At the r2SCAN level, orthorhombic LaMg2Al10 (No. 69) shows an imaginary part of the dielectric constant due to interband transitions at 3 eV of 12 and an imaginary part of the dielectric constant due to interband transitions at 5 eV of 3.0. According to r2SCAN, monoclinic Sc4GeAs2Se (No. 10) has an imaginary part of the dielectric constant due to interband transitions at 3 eV of 12 and an imaginary part of the dielectric constant due to interband transitions at 5 eV of 7.8. At the r2SCAN level, monoclinic Nb5S2 (No. 15) shows an imaginary part of the dielectric constant due to interband transitions at 0.5 eV of 85, an imaginary part of the dielectric constant due to interband transitions at 0.75 eV of 58, an imaginary part of the dielectric constant due to interband transitions at 1 eV of 45, an imaginary part of the dielectric constant due to interband transitions at 1.25 eV of 39, an imaginary part of the dielectric constant due to interband transitions at 1.5 eV of 34 and an imaginary part of the dielectric constant due to interband transitions at 2 eV of 28. According to r2SCAN, tetragonal CaNiGeSi2 (No. 107) has an imaginary part of the dielectric constant due to interband transitions at 3 eV of 19 and an imaginary part of the dielectric constant due to interband transitions at 5 eV of 9.8. At the r2SCAN level, tetragonal MgIrSn4 (No. 140) shows an imaginary part of the dielectric constant due to interband transitions at 0.5 eV of 61, an imaginary part of the dielectric constant due to interband transitions at 0.75 eV of 41, an imaginary part of the dielectric constant due to interband transitions at 1 eV of 35, an imaginary part of the dielectric constant due to interband transitions at 1.25 eV of 32, an imaginary part of the dielectric constant due to interband transitions at 1.5 eV of 28 and an imaginary part of the dielectric constant due to interband transitions at 2 eV of 25. According to r2SCAN, cubic YMgNiPd (No. 216) has an imaginary part of the dielectric constant due to interband transitions at 3 eV of 3.9 and an imaginary part of the dielectric constant due to interband transitions at 5 eV of 6.7. According to r2SCAN, trigonal Sc3Pd4Al2 (No. 164) has an imaginary part of the dielectric constant due to interband transitions at 3 eV of 10 and an imaginary part of the dielectric constant due to interband transitions at 5 eV of 7.6. At the r2SCAN level, hexagonal Y3PdAg2In3 (No. 189) shows an imaginary part of the dielectric constant due to interband transitions at 0.5 eV of 25, an imaginary part of the dielectric constant due to interband transitions at 0.75 eV of 43, an imaginary part of the dielectric constant due to interband transitions at 1 eV of 28, an imaginary part of the dielectric constant due to interband transitions at 1.25 eV of 20, an imaginary part of the dielectric constant due to interband transitions at 1.5 eV of 23 and an imaginary part of the dielectric constant due to interband transitions at 2 eV of 15. At the r2SCAN level, rhombohedral Hf2BiAs (No. 160) shows an imaginary part of the dielectric constant due to interband transitions at 0.5 eV of 51, an imaginary part of the dielectric constant due to interband transitions at 0.75 eV of 55, an imaginary part of the dielectric constant due to interband transitions at 1 eV of 37, an imaginary part of the dielectric constant due to interband transitions at 1.25 eV of 28, an imaginary part of the dielectric constant due to interband transitions at 1.5 eV of 24 and an imaginary part of the dielectric constant due to interband transitions at 2 eV of 21. At the r2SCAN level, hexagonal SrCu2Ag3 (No. 191) shows an imaginary part of the dielectric constant due to interband transitions at 3 eV of 4.4 and an imaginary part of the dielectric constant due to interband transitions at 5 eV of 3.2. At the r2SCAN level, orthorhombic ZrNi5Si2 (No. 71) shows an imaginary part of the dielectric constant due to interband transitions at 0.5 eV of 82, an imaginary part of the dielectric constant due to interband transitions at 0.75 eV of 55, an imaginary part of the dielectric constant due to interband transitions at 1 eV of 36, an imaginary part of the dielectric constant due to interband transitions at 1.25 eV of 33, an imaginary part of the dielectric constant due to interband transitions at 1.5 eV of 28 and an imaginary part of the dielectric constant due to interband transitions at 2 eV of 22. At the r2SCAN level, C15 NpOs2 shows an imaginary part of the dielectric constant due to interband transitions at 3 eV of 22 and an imaginary part of the dielectric constant due to interband transitions at 5 eV of 12.